Calculated properties

With DD-PBE0, we obtain for a substitutional nitrogen impurity (N_O) in amorphous InGaZnO$_4$ prepared by melt quenching at 270 K/ps (at an O site originally bonded to Zn at 1.87 Å, Zn at 1.98 Å, In at 2.08 Å, In at 2.22 Å) (remark: a learned potential made the glass; not checked against measurements, and a related check on crystals missed; a single hole may be bound too weakly; one site in one model) a trap depth E$_c$ − E$_t$ (0/-1) of 1.41 eV and a trap level E$_t$ − E$_v$ (0/-1) of 1.88 eV.